First-principles data

formula	case	functional	remark	silicon doping energy ΔE for film + SiO2 (α-cristobalite) → doped film + HfO₂ (monoclinic) [eV per Si]
free-standing (001) slab of monoclinic (P21/c) HfO₂ with 6 cation layers	2×1 cell, bare, doped with 1 Si for Hf per 53 Å² cell, dopants in the outermost cation layer	one-shot HSE06 on r2SCAN+rVV10 orbitals and geometries	not checked against measurements; includes a lasting rearrangement of the host	-0.312